Formula; Symmetry; Case; Theory; Remark; Principal ¹⁸³W hyperfine coupling constant (smallest in magnitude) [MHz]; Intermediate-magnitude principal value of A(¹⁸³W) [MHz]; Largest-magnitude principal value of the ¹⁸³W hyperfine tensor [MHz]
monoclinic InGaZnO4 (IGZO); P2/m, No. 10; W-Li pair (W_In–Li_Zn), Ga and Zn ordered in rows, charge 0, spin 1, on the In site with 6 O at a mean 2.19 Å, about C1 symmetry, nucleus: W with 6 O at 1.98 to 2.13 Å, part of the defect and with the most spin; hybrid DFT (HSE06); "transition-metal guests' couplings missed their lab check; sensitive to the k-mesh; much of the isotropic part may be the PAW potential's error; the PAW potential made test molecules' isotropic parts too large; rough, as it's sensitive to the k-mesh; the orbital term is left out, and may be large; the isotropic part lacks core polarization; in a test radical the isotropic part was over 25% off the all-electron value"; -73.2; -121; -124